{"compound": "bare amorphous HfO2", "system": "C atom (in C2H5S; bonded to 3 H and C) of reacted EtSH (split into C2H5S (on Hf) and H (on O)), coverage 0.84 per nm²", "method": "HSE06 ΔSCF on r²SCAN+rVV10 geometries", "remark": "its lab check passed, but had no case like this; one small patch, and a learned potential made the glass; other products may be lower", "core-level C 1s binding energy (from the vacuum level of the adsorbate-free surface, calibrated to one measured line) [eV]": 289.74}
{"compound": "hydroxylated monoclinic ZrO2(-111), with 4.5 bridging OH per nm²", "system": "C atom (in C6H17HfN2O; bonded to 3 H and C; one of 2 alike) of the adsorbed product of the step O-Hf(NEtMe)3* + H2O → O-Hf(NEtMe)2(OH)* + HNEtMe (earlier: Hf(NEtMe)4 binds at O-H and loses NEtMe as HNEtMe), coverage 0.75 per nm²", "method": "PBEsol ΔSCF on r²SCAN+rVV10 geometries", "remark": "its lab check passed, but had no case like this; the product may have lower forms", "core-level C 1s binding energy (from the vacuum level of the adsorbate-free surface, calibrated to one measured line) [eV]": 289.28}
{"compound": "α-cristobalite SiO2(101) surface with 2.4 OSi(CH3)3 and 2.4 OH groups per nm²", "system": "surface C atom (bonded to 3 H, and to B of the adsorbate; 0.5 Å below the adsorbate-free surface's top heavy atom) beside reacted BH3 (turned into CH6B (with CH3 from the slab, on Si)), surface coverage 0.61 nm⁻²", "method": "HSE06 ΔSCF on r²SCAN+rVV10 geometries", "remark": "its lab check passed, but had no case like this; one of several forms of this termination; other products may be lower", "core-level C 1s binding energy (from the vacuum level of the adsorbate-free surface, calibrated to one measured line) [eV]": 288.93}
{"compound": "adsorbate-free β-Si3N4(0001)", "system": "C atom (in C11H22HfN3; bonded to H, 2 C and Hf; one of 4 alike) of reacted HfCp(NMe2)3 (split into C11H22HfN3 (on N and Si) and H (on N)), surface coverage 0.67 nm⁻²", "method": "r²SCAN ΔSCF on r²SCAN+rVV10 geometries", "remark": "its lab check passed, but had no case like this; the surface is metastable, as it has a lower form; other products may be lower", "core-level C 1s binding energy (from the vacuum level of the adsorbate-free surface, calibrated to one measured line) [eV]": 290.26}
{"compound": "bare (0001) surface of α-Al2O3", "system": "C atom (bonded to 3 H and O; one of 4 alike) of intact adsorbed Ti(OMe)4, surface coverage 0.73 nm⁻²", "method": "r²SCAN ΔSCF on r²SCAN+rVV10 geometries", "remark": "its lab check passed, but had no case like this", "core-level C 1s binding energy (from the vacuum level of the adsorbate-free surface, calibrated to one measured line) [eV]": 291.74}
{"compound": "hydroxylated anatase TiO2(001) surface (4.7 terminal OH/nm²)", "system": "C atom (bonded to 2 H, C and Si) of intact adsorbed Si(nPr)(OMe)3, surface coverage 0.78 nm⁻²", "method": "r²SCAN ΔSCF on r²SCAN+rVV10 geometries", "remark": "its lab check passed, but had no case like this; the real surface's full reconstruction is left out", "core-level C 1s binding energy (from the vacuum level of the adsorbate-free surface, calibrated to one measured line) [eV]": 289.48}
{"compound": "Ru(0001) with 1 ML of H in fcc sites", "system": "C atom (in a molecule with no bond to the surface; bonded to H and 2 C; one of 4 alike) of intact adsorbed benzotriazole, surface coverage 0.99 nm⁻²", "method": "r²SCAN ΔSCF on r²SCAN+rVV10 geometries", "remark": "its lab check passed, but had no case like this; a charge-transfer final state, so the main line may lie higher", "core-level C 1s binding energy (from the Fermi level, calibrated to one measured line) [eV]": 284.21}
{"compound": "chlorine-passivated Si0.5Ge0.5(100)-2×1 surface (one Cl on each dimer atom)", "system": "C atom (in CH3; bonded to 3 H, and to Ge of the surface) of reacted GaMe3 (split into C2H6ClGa (with Cl from the slab, on Cl) and CH3 (on Ge)), surface coverage 0.82 nm⁻²", "method": "PBEsol ΔSCF on r²SCAN+rVV10 geometries", "remark": "its lab check passed, but had no case like this; one random arrangement of the alloy; other products may be lower", "core-level C 1s binding energy (from the vacuum level of the adsorbate-free surface, calibrated to one measured line) [eV]": 289.37}
{"compound": "(0001) face of hexagonal-phase La2O3 after hydroxylation, with OH at an areal density of 10.0 nm⁻²", "system": "C atom (in C8H20N2OTa; bonded to N and 3 C) of the adsorbed product of the step O-Ta(NtBu)(NEt2)2* + H2O → O-Ta(NtBu)(NEt2)(OH)* + HNEt2 (earlier: Ta(NtBu)(NEt2)3 binds at O-H and loses NEt2 as HNEt2), surface coverage 0.83 nm⁻²", "method": "r²SCAN ΔSCF on r²SCAN+rVV10 geometries", "remark": "its lab check passed, but had no case like this; one of several forms of this termination; the surface is metastable, as it has a lower form; the product may have lower forms; a little less sure, as it converged slowly", "core-level C 1s binding energy (from the vacuum level of the adsorbate-free surface, calibrated to one measured line) [eV]": 289.49}